{"compound": "the aqueous equilibrium [Co(H2O)6]³⁺ + C2H2N3⁻ ⇌ [Co(C2H3N3)(OH)(H2O)4]²⁺ + H2O", "system": "ligand, in any protonation state: 1,2,4-triazole", "method": "r2SCAN-D4/SMD//B3LYP-D4 with 12 explicit outer waters", "remark": "the same calculation in ωB97M-V/SMD missed its lab check; the method's mean absolute error on like measurements is 1.9 log units", "log10 of the complex formation constant at 25 °C": 13.6}
{"compound": "[Ru(H₂O)₆]²⁺ + CH₂N₅⁻ = [Ru(CH₂N₅)(H₂O)₅]⁺ + H₂O (aqueous)", "system": "ligand, in any protonation state: 5-aminotetrazolate", "method": "ωB97M-V/SMD//B3LYP-D4 with no outer waters", "remark": "this method missed its lab check; the method's mean absolute error on like measurements is 8.1 log units", "log10 of the complex formation constant at 25 °C": 12.6, "standard Gibbs free energy of reaction at 25 °C [kJ/mol]": -72.1}
{"compound": "[Cu(H₂O)₄]⁺(aq) + C₅H₇O₂⁻(aq) ⇌ [Cu(C₅H₇O₂)(H₂O)](aq) + 3 H₂O", "system": "ligand, in any protonation state: acetylacetonate", "method": "ωB97M-V/C-PCM//B3LYP-D4 with no outer waters", "remark": "the same calculation in ωB97M-V/SMD missed its lab check", "log10 of the complex formation constant at 25 °C": 12.9}
{"compound": "the aqueous equilibrium [Ga(H2O)6]³⁺ + C7H6N2 ⇌ [Ga(C7H6N2)(H2O)5]³⁺ + H2O", "system": "ligand, in any protonation state: benzimidazole", "method": "ωB97M-V/SMD//B3LYP-D4 with no outer waters", "remark": "this method missed its lab check; the method's mean absolute error on like measurements is 8.1 log units", "log10 of the complex formation constant at 25 °C": 5.3, "standard Gibbs free energy of reaction at 25 °C [kJ/mol]": -30.0}
{"compound": "aqueous equilibrium [In(SO4)(H2O)5]⁺ + SO4²⁻ ⇌ [In(SO4)2(H2O)4]⁻ + H2O", "system": "ligand, in any protonation state: sulfate", "method": "r2SCAN-D4/SMD//B3LYP-D4 with no outer waters", "remark": "the same calculation in ωB97M-V/SMD missed its lab check; the method's mean absolute error on like measurements is 8.8 log units", "log10 of the complex formation constant at 25 °C": 14.4}
{"compound": "[Sc(HO₂)(H₂O)₅]²⁺ + HO₂⁻ = [Sc(HO₂)₂(H₂O)₄]⁺ + H₂O (aqueous)", "system": "ligand, in any protonation state: peroxide", "method": "LC-ωPBE-D3(BJ)/SMD//B3LYP-D4 with no outer waters", "remark": "the same calculation in ωB97M-V/SMD missed its lab check; the method's mean absolute error on like measurements is 8.8 log units", "log10 of the complex formation constant at 25 °C": 14.1}
{"compound": "[Co(C₂H₄NO₂)(H₂O)₄]⁺(aq) + C₂H₄NO₂⁻(aq) ⇌ [Co(C₂H₄NO₂)₂(H₂O)₂](aq) + 2 H₂O", "system": "ligand, in any protonation state: glycinate", "method": "ωB97M-V/SMD//B3LYP-D4 with no outer waters", "remark": "this method missed its lab check; the method's mean absolute error on like measurements is 8.1 log units", "log10 of the complex formation constant at 25 °C": 9.7, "standard Gibbs free energy of reaction at 25 °C [kJ/mol]": -55.5}
{"compound": "[Co(H₂O)₆]²⁺ + C₃H₃N₂⁻ = [Co(C₃H₄N₂)(OH)(H₂O)₄]⁺ + H₂O (aqueous)", "system": "ligand, in any protonation state: pyrazole", "method": "ωB97M-V/C-PCM//B3LYP-D4 with no outer waters", "remark": "the same calculation in ωB97M-V/SMD missed its lab check", "log10 of the complex formation constant at 25 °C": 15.5}
{"compound": "aqueous reaction of [Cu(NH₂OH)(H₂O)₃]⁺ with NH₂OH to form [Cu(NH₂OH)₂]⁺ and 3 H₂O", "system": "ligand, in any protonation state: hydroxylamine", "method": "r2SCAN-D4/SMD//B3LYP-D4 with 12 explicit outer waters", "remark": "the same calculation in ωB97M-V/SMD missed its lab check; the method's mean absolute error on like measurements is 1.9 log units", "log10 of the complex formation constant at 25 °C": 4.0}
{"compound": "the aqueous equilibrium [Ru(NH3)3(H2O)3]³⁺ + NH3 ⇌ [Ru(NH3)4(H2O)2]³⁺ + H2O", "method": "ωB97M-V/C-PCM//B3LYP-D4 with no outer waters", "remark": "the same calculation in ωB97M-V/SMD missed its lab check", "log10 of the complex formation constant at 25 °C": 10.7}
{"compound": "the aqueous equilibrium [AuBr3(H2O)] + Br⁻ ⇌ [AuBr4]⁻ + H2O", "method": "ωB97M-V/C-PCM//B3LYP-D4 with no outer waters", "remark": "the same calculation in ωB97M-V/SMD missed its lab check", "log10 of the complex formation constant at 25 °C": 13.6}
{"compound": "the aqueous equilibrium [Cu(NH3)2(H2O)4]²⁺ + NH3 ⇌ [Cu(NH3)3(H2O)2]²⁺ + 2 H2O", "method": "ωB97M-V/SMD//B3LYP-D4 with no outer waters", "remark": "this method missed its lab check; the method's mean absolute error on like measurements is 8.1 log units", "log10 of the complex formation constant at 25 °C": 5.7, "standard Gibbs free energy of reaction at 25 °C [kJ/mol]": -32.4}